DFT results

formula, system, theory, remark, segregation energy relative to the film center (negative = favorable) [eV per Al]
a free-standing (-111) film of 6 cation layers cut from monoclinic (P21/c) ZrO2, "with 2 H2O taken up on each face, doped with 2 Al for Zr and 1 O vacancy per 44 Å² cell, dopants in the outermost cation layer", r²SCAN+rVV10, this method missed its lab check; includes a lasting rearrangement of the host, -1.099